Calculated properties

Formula; Symmetry; Case; Functional; E_vac − E_VBM [eV]
zinc-blende BN (110) surface; -; outermost layer half a layer of BN, subsurface BN, from the bulk band edges; HSE06; 7.22
cubic LaGaO₃ (221) surface; -; outermost layer half a layer of GaO₂, subsurface LaO, from the bulk band edges; HSE06; 6.32
CaTaO₂N (110) surface; Pmc2₁; outermost layer O, subsurface Ta, O and Ca₂ON, from the bulk band edges; r²SCAN; 5.42
Ag₃VSe₂S₂ (201) surface; Cmm2; outermost layer V, subsurface 2 S, from the bulk band edges; r2SCAN+rVV10; 4.94
Cu₂Ga₂Te₃Se (110) surface; C2; outermost layer Te, subsurface Ga, from the bulk band edges; HSE06; 5.21
Mg₂RuH₆ (111) surface; Fm-3m; outermost layer MgH₃, subsurface Ru, from the bulk band edges; HSE06; 6.40
alpha-Mg3Bi2; P-3m1; (0001) surface, ending in Mg over Bi, from the bulk band edges; HSE06; 3.46
TlIn3S5; C2/m; (010) surface, ending in TlIn3S5 over TlIn3S5, from the bulk band edges; r²SCAN; 6.38
K₂SrCu(NO₂)₆ (001) surface; Fmmm; outermost layer N, subsurface 2 O, from the bulk band edges; r²SCAN; 5.18
CdZnSi2As4; I-4; (110) surface, ending in As over ZnSi, from the bulk band edges; r²SCAN; 5.28
Ca₄BiNTe (103) surface; Cmcm; outermost layer Ca₄BiNTe, subsurface Ca₄BiNTe, from the bulk band edges; r2SCAN+rVV10; 3.23
Ag₅(PO₄)Se (100) surface; P4/nmm; outermost layer 2 Ag, subsurface O, from the bulk band edges; r²SCAN; 5.12
MnP4; Cc; (001) surface, ending in P over P and Mn, from the bulk band edges; r²SCAN; 5.32
tetragonal CsPb2Cl5; I4/mcm; (101) surface, ending in half a plane of Cl over Cl and Pb, from the bulk band edges; HSE06; 7.41
Ca₂PO₃N (001) surface; Pnma; outermost layer Ca, subsurface 2 O, from the bulk band edges; r²SCAN; 3.83
MgRuO4; P2/c; (110) surface, ending in 4 O over Mg2Ru2, from the bulk band edges; r²SCAN; 6.08
CdInAsS; R3m; (11-20) surface, ending in CdInAsS over CdInAsS, from the bulk band edges; r2SCAN+rVV10; 5.29
NiMnO₂F₂ (110) surface; P2/c; outermost layer F, subsurface O, from the bulk band edges; HSE06; 8.40
LaAgZnAs₂ (10-12) surface; P3m1; outermost layer As, subsurface Zn, from the bulk band edges; r²SCAN; 4.24
CaGa₂S₄ (011) surface; Fddd; outermost layer S, subsurface 3 S, from the bulk band edges; r²SCAN; 7.24
BaAu2Se2; I41/amd; (103) surface, ending in half a plane of Au over Se, from the bulk band edges; HSE06; 5.25
Cu₂UO₂(PO₄)₂ (001) surface; C2/m; outermost layer half a layer of Cu, subsurface O, from the bulk band edges; HSE06; 8.29
Ca₄P₂O (101) surface; I4/mmm; outermost layer Ca, subsurface P, from the bulk band edges; r²SCAN; 2.98
hexagonal Ga2S3; P61; (11-20) surface, ending in Ga5S9 over Ga, from the bulk band edges; HSE06; 7.01